{"formula": "acid dissociation [Zn(C2H3O2)(H2O)5]⁺(aq) ⇌ [Zn(C2H3O2)(OH)(H2O)3](aq) + H2O + H⁺(aq)", "case": "ligand, in any protonation state: acetate", "xc": "ωB97M-V/C-PCM//B3LYP-D4 with no outer waters and a literature proton hydration energy", "remark": "the same calculation in ωB97M-V/SMD missed its lab check", "acid ionization constant (pK_a) at 25 °C": 8.2}
{"formula": "acid–base equilibrium C2HO4⁻ ⇌ H⁺ + C2O4²⁻ in aqueous medium", "case": "ligand, in any protonation state: oxalate", "xc": "DLPNO-CCSD(T)/CBS//B3LYP-D4 plus ωB97M-V/SMD solvation with no outer waters and a literature proton hydration energy", "remark": "the same calculation in ωB97M-V/SMD missed its lab check; the method's mean absolute error on like measurements is 3.2 log units", "acid ionization constant (pK_a) at 25 °C": 10.3}